Q: What does r²SCAN+rVV10 give for the band of the Ru-O stretch of O bonded to Ru (one mode per cell) at the reacting site after the step RuO4 → RuO3* + O* on Ir(111) with no preadsorbed species (cell area 1.0 nm²) (remark: the product may have lower forms)?
A: The mean length of the bonds involved in the stretch is 1.669 Å and the interatomic force constant along the bond axis, from the Cartesian Hessian is 44.1 eV/Å².

Q: What does RPBE//r²SCAN+rVV10 give for the ligand transfer F* + SiCl(CH3)3 → Cl* + SiF(CH3)3, which hands Cl to a top Li atom (originally bonded to 5 F) on LiF(100) (1.18 nm² surface cell) (remark: not checked against measurements; the product has a lower form)?
A: The ΔE (separated reactants → separated products) is 1.17 eV and the ΔE$_{des}$ of the gaseous product is 0.06 eV.

Task: estimate the DD-r²SCAN result for C on O's site next to P on Si's site in alpha-quartz SiO2 (P3221) (in its lowest form at each charge) (remark: the supercell may bias an open shell's anisotropy; not checked against measurements).
Answer: lowest principal elastic dipole moment at charge 0 (positive sign: defect expands the lattice) -2.5 eV, second-largest principal component of the elastic dipole tensor for charge state 0 (positive if the defect expands the lattice) -0.7 eV and highest principal component of the elastic dipole tensor, P$_{max}$ (charge state 0, positive for expansion of the host) 3.9 eV

Task: estimate the r²SCAN-D4/SMD//B3LYP-D4 result for the aqueous cleavage of the Si-Si bond of Si(OH)-Si at a corner of a ten-atom cage cut from silicon and capped with H, as on a (111) face (a cluster model of silicon) by water (helped by H3PO4) (3 additional explicit water molecules, 1 M etchant, associative pathway, not the lowest path found) (remark: this method missed its lab check; the vibrations don't confirm a saddle).
Answer: Gibbs energy of activation at 25 °C taken as the largest increase from the reactants or any preceding minimum 110.3 kJ/mol

Q: What does LAK on r²SCAN geometries give for AlP (F-43m) with C on 3.12% of the P sites (7.6×10²⁰ cm⁻³) (periodic array of neutral dopants, at the undoped r2SCAN lattice, no spin-orbit coupling) (remark: not checked against measurements)?
A: The Fermi level position below the VBM in a rigid-band model of the undoped host with the same number of holes is 0.129 eV and the rigid-band DOS at E$_F$ of the host at the same p-type carrier concentration is 8.6e+21 per eV per cm³.

Q: What does PBE0-D3(BJ)//ωB97X-D3(BJ) give for gaseous Ru(tmm)Cl2(CO)2 (tmm: trimethylenemethane) (remark: a species has a lower, rearranged form)?
A: The relative energy of the triplet state (singlet taken as zero) is 61.9 kJ/mol.

Q: What does BEEF-vdW on rev-vdW-DF2 geometries give for an ordered monolayer of the sulfonic acid C6H6O3S (R-SO3H → RSO3* + ½ H2, R = phenyl) on bare (111)-oriented platinum surface (surface density 5 molecules per nm², 2 in each cell) (remark: this kind of calculation missed its lab check; such changes were mostly too negative; includes a rearrangement of the surface)?
A: The work function change upon coating is -2.76 eV.

Task: estimate the rev-vdW-DF2 result for the band of the symmetric Si-Cl stretch of Cl bonded to Si (the 2nd highest in wavenumber of 3 such; one mode per cell) at the reacting site before the step O-Si(SiCl3)Cl2* + H2O → O-Si(SiCl3)Cl(OH)* + HCl (earlier: Si2Cl6 binds at O-H and loses Cl as HCl; SiCl3 = trichlorosilyl) on amorphous InGaZnO$_4$ with 6.9 OH/nm² (cell area 1.2 nm²) (remark: not checked against measurements; one small patch, and a learned potential made the glass).
Answer: infrared band strength per cell for out-of-plane polarisation 19 km/mol

Task: estimate the HISS result for the O$_\text{i}$-H$_\text{i}$ complex in monoclinic HfO$_2$ (total magnetic moment 1 μB for q = -2 and 0 μB for q = -3, metastable configuration at q = -2) (remark: one charge is never the lowest (negative U); the pair isn't bound at some charges; such barriers missed their lab check, and real ones can be far lower).
Answer: classical electron capture barrier at charge -2 from the configuration coordinate diagram 0.11 eV and ΔE$_b$ for e⁻ capture (Marcus), initial charge state -2 0.19 eV

Q: What does r²SCAN with a full core hole give for a hydroxyl's O at interstitial H (charge +1) in amorphous ternary oxide containing indium and gallium in a mole ratio of 1 to 1 (remark: such values missed their lab check; a learned potential made the glass; some sites include a lasting rearrangement of the glass)?
A: The per-atom defect-induced shift of the O K-edge centroid, averaged over the 5 O sites coordinated by 3 In is 1.00 eV and the 9-site average of the K-edge NEXAFS centroid shift for O bonded to 1 In and 1 Ga, with respect to the same atom in the defect-free cell is 1.10 eV.

Q: What does optB88-vdW//rev-vdW-DF2 give for the MoSi$_2$(110) surface step CH$_2$C(a) → CHC(a) + H(a) (tetragonal phase, Mo/Si-terminated) (remark: not checked against measurements)?
A: The energy change of the surface reaction, each species adsorbed on its own is 1.01 eV.

Task: estimate the r²SCAN with HSE06 band edges result for a vanadium-for-dysprosium substitution in cubic Dy$_2$O$_3$ (Ia-3) (24d Wyckoff site with 6 oxygen neighbors, average site–O distance 2.28 Å) (remark: less sure for a partly filled d or f shell; the host's gap may be too narrow; this method missed its lab check).
Answer: (2+/+) defect level above the top of the valence band 2.27 eV, (2+/+) defect level below the bottom of the conduction band 3.18 eV, (+/0) defect level above the top of the valence band 2.94 eV, donor ionization energy (+/0) 2.52 eV, acceptor ionization energy (0/-) 4.38 eV and (0/-) defect level below the bottom of the conduction band 1.08 eV

Q: What does ωB97X-D3(BJ) give for the product complex of the gas-phase silylation IrCl3 + SiHCl3 → Ir(SiCl3)Cl2 + HCl (triplet)?
A: The S − S(separated reactants) at 298 K and 1 bar is -152.6 J/(mol K), the sum of Hirshfeld atomic charges Σq over the fragment from reactant 1 is -0.10 e and the excess of spin-up over spin-down electrons on the first reactant's atoms is 2.00.

Task: estimate the LAK on r²SCAN geometries result for bulk GaP (F-43m) in which Ge substitutes for 6.25% of the P (N_Ge = 1.5×10²¹ cm⁻³) (neutral dopants in a periodic supercell, undoped r2SCAN lattice parameters, without SOC) (remark: not checked against measurements).
Answer: number of delocalised holes introduced per dopant 1

Task: estimate the r²SCAN+rVV10//rev-vdW-DF2 result for the dissociation of adsorbed IrCl(CO)$_3$ into adsorbed Ir(CO)$_3$ and Cl on CH$_3$-precovered Al/Ir-terminated IrAl(110) (5.9 CH$_3$/nm²) (surface cell area 1.02 nm²) (remark: the same calculation in rev-vdW-DF2 missed its lab check on clean surfaces' barriers; the saddle has no imaginary mode on a rigid slab).
Answer: activation energy (E$_a$) relative to the adsorbed reactant state 0.52 eV and TS energy vs. gas-phase reactant -2.70 eV

Task: estimate the PBEsol on HSE06 geometries result for the W$_\text{Hf}$-La$_\text{Zr}$ complex in ordered Hf$_{0.5}$Zr$_{0.5}$O$_2$ (Pc) (polar orthorhombic phase, Hf and Zr in alternate (001) planes, charge -3, spin 1, about C1 symmetry, nucleus: O with 1 Hf at 2.06 Å, 1 W at 2.11 Å, 1 Zr at 2.12 Å and 1 La at 2.65 Å, 2.11 Å from the atom with the most spin).
Answer: isotropic hyperfine interaction with the oxygen-17 nucleus 1.62 MHz, uniaxial hyperfine constant b of the oxygen-17 nucleus (A∥ = a + 2b) 2.51 MHz, ¹⁷O nuclear quadrupole coupling e²Qq/h -2.41 MHz and Voronoi spin population of the atom 0.086 electrons